Computed values

individual cobalt atom adsorbed on the (100) surface of copper under an equibiaxial compressive strain of 1.5% | GGA-PBEsol (remark: the same calculation in r2SCAN+rVV10 missed its lab check on metal adatoms) | E_ads (vs. isolated atom, negative = bound) -3.692 eV